Crystal & Symmetry & Theory & Result \\
\hline
Ba$_{6}$AgIn$_{5}$ & No. 65 & r²SCAN & mean imaginary part of the interband dielectric function from 800 to 2500 nm 28 \\
La$_{2}$MgMnSe$_{5}$ & No. 36 & r²SCAN & elastic constant C$_{44}$ 23.5 GPa; elastic constant C$_{55}$ 33.2 GPa; elastic constant C$_{66}$ 31.0 GPa \\
LaRu$_{4}$P$_{4}$ & No. 123 & r²SCAN & shear modulus μ 48.8 GPa; Young's modulus 131 GPa; transverse contraction ratio 0.34; mass density 6.87 g cm⁻³; B 130 GPa; A^U 3.6 \\
C$_{6}$H$_{9}$NO$_{4}$ & No. 19 & r²SCAN+rVV10 & E(VB) − E(VB−1) 0.00 eV \\